When O on C's site next to a vacancy of C in 3C-SiC (F-43m) (in the lowest form on its migration path) is calculated with DFT (PBEsol) (remark: a rival form or path lies close; not checked against measurements), the min eig(Pij), elastic dipole tensor, q = +2, EF − E_VBM = 0 (positive for expansion) is -19.0 eV, the intermediate principal value of the elastic dipole tensor (positive = expansive) for charge state +2, Fermi level at the VBM is -7.0 eV and the maximum principal elastic dipole, charge +2, EF − E_VBM = 0 (positive for expansion) is 18.6 eV.
When Al on Hf's site next to F on O's site in HfO2 (Pca21) (in its lowest form at each charge) is calculated with DFT (r2SCAN) (remark: not checked against measurements), the lowest eigenvalue of the elastic dipole tensor in charge state 0 (positive for lattice expansion) is -7.3 eV, the P2 (q = 0), elastic dipole tensor eigenvalue with P1 ≤ P2 ≤ P3 (positive for expansion) is -3.7 eV and the elastic dipole tensor, max. principal value (q = 0, > 0 for expansion) is 2.8 eV.